First-principles data

Q: What does EAM (force field) give for MoCo8Ni (space group P3m1)?
A: The bulk elastic modulus is 171 GPa.

Q: What does MACE-MPA-0 (machine-learned potential) give for Cu3Au-type Ni3Sn?
A: The bulk elastic modulus is 170 GPa.